Calculated properties

Task: estimate the r2SCAN-D4//ωB97X-D3(BJ) result for the gas-phase reaction MoO2Br2 + SiF(OSiH3)3 → MoO(OSi(OSiH3)3)Br2F (second reactant: a molecular model of a fluoride; surface modeled: silica) (remark: not checked against measurements).
Answer: reaction enthalpy at 298 K -13.9 kJ/mol

Task: estimate the PBE0-D3(BJ)//ωB97X-D3(BJ) result for the gas-phase ligand exchange B(CH3)3 + SiH3N(CH3)2 → B(CH3)2(N(CH3)2) + SiH3CH3 (remark: not checked against measurements).
Answer: reaction enthalpy at 298 K -81.4 kJ/mol

Task: estimate the r2SCAN-D4//ωB97X-D3(BJ) result for the gas-phase oxidative addition of GeH4 to Rh(CH2CHCH2)(CO)2 to form RhH(CH2CHCH2)(GeH3)(CO)2 (remark: the same calculation in ωB97M-V missed its lab check on transition metals' reaction enthalpies; a species has a lower, rearranged form).
Answer: reaction enthalpy at 298 K -25.4 kJ/mol

Q: What does ωB97M-V//ωB97X-D3(BJ) give for the gas-phase abstraction Ru(C2H5)Cp(CO)2 + O → Ru(CH3CH)Cp(CO)2 + OH (remark: this method missed its lab check on transition metals' reaction enthalpies)?
A: The reaction enthalpy at 298 K is -25.7 kJ/mol, the Gibbs energy of reaction at 100 °C and 1 bar is -39.2 kJ/mol, the Gibbs energy of reaction at 200 °C and 1 bar is -42.9 kJ/mol, the Gibbs energy of reaction at 300 °C and 1 bar is -46.6 kJ/mol and the Gibbs energy of reaction at 400 °C and 1 bar is -50.3 kJ/mol.

Q: What does r2SCAN-D4//ωB97X-D3(BJ) give for the gas-phase reaction Si(CH3)3(N(CH3)2) + PH3 → CH3N(CH3)Si(CH3)2PH2 + CH4?
A: The reaction enthalpy at 298 K is -30.2 kJ/mol.

Task: estimate the CCSD(T)//ωB97X-D3(BJ) result for the reaction of BF(CH3)2 with HF to form BF2CH3 and CH4 in the gas phase.
Answer: reaction enthalpy at 298 K -150.5 kJ/mol

Task: estimate the PBE0-D3(BJ)//ωB97X-D3(BJ) result for the gas-phase ligand exchange SiH2Br2 + SiH4 → SiH3Br + SiH3Br (remark: not checked against measurements).
Answer: reaction enthalpy at 298 K 3.8 kJ/mol

Q: What does CCSD(T)//ωB97X-D3(BJ) give for the gas-phase protolysis YCl3 + H2O2 → Y(OOH)Cl2 + HCl (remark: the same calculation in ωB97M-V missed its lab check on transition metals' reaction enthalpies)?
A: The reaction enthalpy at 298 K is -3.6 kJ/mol.

Q: What does CCSD(T)//ωB97X-D3(BJ) give for the reaction of RuOClF3 with HCl to form RuOCl2F2 and HF in the gas phase (remark: the same calculation in ωB97M-V missed its lab check on transition metals' reaction enthalpies)?
A: The reaction enthalpy at 298 K is -48.5 kJ/mol.

Q: What does CCSD(T)//ωB97X-D3(BJ) give for the gas-phase insertion Si(CH3)3(N(CH3)2) + SiHCl → CH3N(CH3)Si(CH3)2SiHClCH3?
A: The reaction enthalpy at 298 K is -186.0 kJ/mol.

Task: estimate the ωB97M-V//ωB97X-D3(BJ) result for the gas-phase abstraction MoH2(EtCp)2 + H → MoH2(cyclo[C(CHCH3)CHCHCHCH])(EtCp) + H2 (remark: this method missed its lab check on transition metals' reaction enthalpies).
Answer: reaction enthalpy at 298 K -55.3 kJ/mol, Gibbs energy of reaction at 100 °C and 1 bar -65.3 kJ/mol, Gibbs energy of reaction at 200 °C and 1 bar -68.2 kJ/mol, Gibbs energy of reaction at 300 °C and 1 bar -71.2 kJ/mol and Gibbs energy of reaction at 400 °C and 1 bar -74.2 kJ/mol

Task: estimate the r2SCAN-D4//ωB97X-D3(BJ) result for the gas-phase oxidative addition of SiHCl3 to NiCl2 to form NiH(SiCl3)Cl2 (remark: the same calculation in ωB97M-V missed its lab check on transition metals' reaction enthalpies; a species has a lower, rearranged form; a species has a lower isomer; a species is a high-lying quintet, not what would really form).
Answer: reaction enthalpy at 298 K 268.1 kJ/mol

Q: What does PW6B95-D3(BJ)//ωB97X-D3(BJ) give for the homogeneous gas reaction Hf(CH3O)4 + F → Hf(CH3O)3(HCHO) + HF (abstraction by F) (remark: the same calculation in ωB97M-V missed its lab check on transition metals' reaction enthalpies)?
A: The reaction enthalpy at 298 K is -170.9 kJ/mol.

Task: estimate the PBE0-D3(BJ)//ωB97X-D3(BJ) result for the reaction of SiHCl2NH2 with NH3 to form SiHCl(NH2)2 and HCl in the gas phase.
Answer: reaction enthalpy at 298 K 28.0 kJ/mol

Task: estimate the r2SCAN-D4//ωB97X-D3(BJ) result for the reaction of SiBr3NH2 with NH3 to form SiBr2(NH2)2 and HBr in the gas phase.
Answer: reaction enthalpy at 298 K 7.9 kJ/mol

Task: estimate the ωB97M-V//ωB97X-D3(BJ) result for the protolysis of Ir(Me-amd)(CO)2 by CH3OH in the gas phase, giving Ir(CH3O)(CO)2 and HMe-amd (HMe-amd: N,N'-dimethylacetamidine, Me-amd: N,N'-dimethylacetamidinate) (remark: this method missed its lab check on transition metals' reaction enthalpies).
Answer: reaction enthalpy at 298 K 128.9 kJ/mol, Gibbs energy of reaction at 100 °C and 1 bar 118.7 kJ/mol, Gibbs energy of reaction at 200 °C and 1 bar 115.0 kJ/mol, Gibbs energy of reaction at 300 °C and 1 bar 111.2 kJ/mol and Gibbs energy of reaction at 400 °C and 1 bar 107.2 kJ/mol